* BeCd3Se4 in I-42m: SCAN0 computed energy band gap 2.94 eV
* AlBN2 in P3m1, no. 156, P = 10 GPa: HSE06 computed energy band gap 5.56 eV
* SeTeTi in P6_3mc, no. 186, with the lattice vectors of ZrSeTe: HSE06+D3(BJ) (remark: doubtful: the gap is so narrow that the bands may be crossed or inverted) computed energy band gap 0.13 eV
* Ca2SSe2Zn in Cmc2_1, no. 36: GGA-PBEsol computed energy band gap 2.28 eV
* Bi2CaMg2 in P-3m1, no. 164, P = 1 GPa: HSE06 computed energy band gap 1.18 eV
* B2Fe2In in Cmmm, no. 65, with the lattice vectors of Fe2AlB2: HSE06 computed energy band gap 0.00 eV
* CsI2 in C2/m: PBE0 computed energy band gap 3.30 eV
* Mg2SSe in I-42d, -3% biaxial strain in the (001) plane, other dimensions held: HSE06 computed energy band gap 4.33 eV